freestanding (001)-oriented monoclinic Hf₀.₅Zr₀.₅O₂ (P21/c) thin film with a thickness of 4 cation layers, 2 H₂O adsorbed on each side of the slab per 27 Å² cell, alternating Hf and Zr cation planes by LDA on r²SCAN+rVV10 geometries (remark: the same calculation in r2SCAN+rVV10 missed its lab check) → surface energy γ (mean of both faces, relative to the crystal and free H2O at 0 K) -0.4 J/m², reaction energy per H₂O taken up by the bare film (negative if exothermic) -1.894 eV
a free-standing (001) film of 5 cation layers cut from rutile (P42/mnm) TiO2, bare by r²SCAN on r²SCAN+rVV10 geometries (remark: not checked against measurements) → surface energy γ (mean of both faces) 1.8 J/m², absolute electrostatic potential energy difference between the vacuum regions on either side of the slab 0.00 eV
free-standing wurtzite (P6_3mc) ZnO(112̄0) slab with 10 cation layers, bare slab subjected to a biaxial strain of -2% by one-shot HSE06 on r²SCAN+rVV10 orbitals and geometries (remark: not checked against measurements) → surface energy γ (mean of both faces, relative to the equally strained crystal) 1.1 J/m², energy relative to the bulk wurtzite (P63mc) phase without strain 209.4 meV per cation, energy of the equally strained crystal that it was cut from relative to the bulk wurtzite (P63mc) phase without strain 17.0 meV per cation
freestanding (011)-oriented monoclinic HfO₂ (P21/c) thin film with a thickness of 8 cation layers, bare slab subjected to a biaxial strain of +1.5% by r²SCAN on r²SCAN+rVV10 geometries (remark: not checked against measurements) → surface energy γ (mean of both faces, relative to the equally strained crystal) 1.7 J/m², energy difference ΔE relative to the undeformed monoclinic (P21/c) bulk crystal 514.3 meV per cation, energy of the corresponding bulk at the same strain with respect to unstrained monoclinic (P21/c) bulk 8.8 meV per cation, absolute electrostatic potential energy difference between the vacuum regions on either side of the slab 0.00 eV
VAl₃(101) surface in I4/mmm, #139, outer planes as cut: Al/V/Al/Al at depths of 0.0/0.9/1.7/2.6 Å, axes: 3.8 × 3.8 × 8.3 Å by r²SCAN+rVV10//rev-vdW-DF2 (remark: not checked against measurements) → surface energy γ (at mid-range chemical potentials) 2.4 J/m²
freestanding (111)-oriented film of cubic ZrO₂ (P4̄3m, 5 cation layers thick), at -3% biaxial strain, bare, held to its symmetry by PBEsol on r²SCAN+rVV10 geometries (remark: not checked against measurements; keeps its phase only while its symmetry is held) → surface energy γ (mean of both faces, relative to the equally strained crystal) 0.9 J/m², energy difference ΔE relative to the undeformed monoclinic (P21/c) bulk crystal 374.3 meV per cation, E_vac(P+ face) − E_vac(P− face) -0.46 eV
free-standing wurtzite (P6_3mc) AlN(112̄0) slab with 10 cation layers, 1 NH₃(ads) per side per cell, cell area 27 Å² by PBEsol on r²SCAN+rVV10 geometries (remark: not checked against measurements) → surface energy γ (mean of both faces, relative to the crystal and free NH3 at 0 K) 1.3 J/m², relative energy (bulk P63mc wurtzite plus free NH₃ at 0 K set to zero) 213.8 meV per cation, reaction energy per NH₃ taken up by the bare film (negative if exothermic) -1.934 eV
unsupported GaN(110) film (NaCl structure, Fm-3m, 7 cation layers), zero adsorbate coverage by HSE06 on r²SCAN+rVV10 geometries (remark: not checked against measurements; unsure, as the film's gap is nearly or fully closed in r2SCAN+rVV10; it may have no barrier to the lower form; only metastable) → surface energy γ (mean of both faces) 2.1 J/m², total energy minus that of bulk wurtzite (B4, P63mc) 1438.6 meV per cation
freestanding 6-cation-layer (001) slab cleaved from bulk C2/m β-Ga₂O₃, Miller indices referred to a 12.2 × 3.0 × 5.8 Å cell, 2×1 surface cell, 2 NH₃ adsorbed per 37 Å² cell on each surface by PBEsol on r²SCAN+rVV10 geometries (remark: not checked against measurements) → surface energy γ (mean of both faces, relative to the crystal and free NH3 at 0 K) 0.0 J/m², energy relative to the bulk β (C2/m) phase and free NH3 at 0 K 5.9 meV per cation, reaction energy per NH₃ taken up by the bare film (negative if exothermic) -1.613 eV
NiAl in Pm3̄m, #221, crystal surface cut parallel to the (5 5 1̄) plane, unreconstructed, vicinal to (110), second most stable step-edge termination (PBEsol, mid-range chemical potentials), lowest-coordinated atom 7-fold Ni, deficit of 0.5 Al atoms per period relative to bulk plus terraces by GGA-PBEsol (remark: not checked against measurements) → surface energy γ (chemical potentials midway between the pure elements' limits) 2.0 J/m²
Ni2Al3 in P-3m1, (0001) surface, outer planes as cut: Al/Al/Ni/Al at depths of 0.0/1.4/2.5/3.2 Å, axes: 4.0 × 4.0 × 4.9 Å by RPBE//rev-vdW-DF2 (remark: not checked against measurements) → surface energy γ (at mid-range chemical potentials) 2.1 J/m²
Al₃Sc(221) surface, L12 structure, unreconstructed, vicinal to (111), second lowest-energy edge termination in PBEsol at midway chemical potentials, whose least coordinated atom is Al with 7 neighbours, with 0.33 fewer Sc atoms per period than the crystal and its terraces would have by LDA on rescaled PBEsol geometries (remark: not checked against measurements) → surface energy γ (chemical potentials midway between the pure elements' limits) 1.6 J/m²
CuAl in C2/m, (310) surface, outer planes as cut: Cu/Cu/Al/Al at depths of 0.0/0.3/0.6/0.7 Å, axes: 12.1 × 4.1 × 6.9 Å by r²SCAN+rVV10//rev-vdW-DF2 (remark: not checked against measurements) → surface energy γ (at mid-range chemical potentials) 1.9 J/m²
Mo(110) surface in Im3̄m, #229, reconstruction not included by r²SCAN+rVV10 on rescaled PBEsol geometries (remark: not checked against measurements) → surface energy γ 3.4 J/m²; vs measured: Mo (Im-3m): mean surface energy = 1.96 J/m² (at melting point)
freestanding corundum-type Al₂O₃ (α phase, R3̄c) nanosheet with (011̄2) faces and a thickness of 8 cation layers, indices referred to a 4.8 × 4.8 × 13.0 Å cell, in-plane lattice parameters optimized, as-cut areas used, clean surfaces by one-shot HSE06 on r²SCAN+rVV10 orbitals and geometries (remark: not checked against measurements) → surface energy γ (mean of both faces) 1.8 J/m², energy relative to the bulk α (corundum, R-3c) phase 341.2 meV per cation
CoSi2, (112) surface, fluorite structure, unreconstructed, terrace ending in a whole Si-Co-Si layer, vicinal to (111), second lowest-energy edge termination in PBEsol at midway chemical potentials, whose least coordinated atom is Si with 5 neighbours, stoichiometric by GGA-PBEsol (remark: not checked against measurements) → surface energy γ 2.2 J/m²
free-standing α-PbO₂-type (Pbcn) GeO₂(100) slab with 8 cation layers, 4.3 x 5.3 x 4.8 Å reference cell for hkl, uncovered surfaces by r²SCAN on r²SCAN+rVV10 geometries (remark: not checked against measurements) → surface energy γ (mean of both faces) 1.8 J/m², relative energy E_rel (bulk P42/mnm rutile = 0) 468.3 meV per cation, E_bulk(parent crystal) − E_bulk(rutile, P42/mnm) 108.8 meV per cation, absolute electrostatic potential energy difference between the vacuum regions on either side of the slab 0.00 eV
Cu in Fm-3m, (5 -1 1) surface, unreconstructed, vicinal to (100) by RPBE on rescaled PBEsol geometries (remark: not checked against measurements) → surface energy γ 1.3 J/m²